1. LaRhGe3 [I4mm], -1% biaxial strain in the (001) plane: MS2 density of states within about 0.2 eV of the Fermi level 0.312 states/eV per atom
2. PbFe2ZrO6 [R3], +2% uniaxial strain along [0001]: DFT-PBE hole mass (harmonic mean over directions) 2.396 m_e, largest spin moment on one atom 3.751 μB, energy relative to the unstrained cell 1.782 meV/atom, uniaxial stress, positive in tension 2.549 GPa